When V3FePt12 (space group P4/mmm, #123) is calculated with r2SCAN + SOC, the magnetic anisotropy constant K is 1.03 MJ/m³, the magnetocrystalline anisotropy (MCA) is 0.38 meV per magnetic atom, the magnetic anisotropy field H_K is 5.8 T, the hardness parameter κ is 2.53 and the BH_max limit is 40 kJ/m³.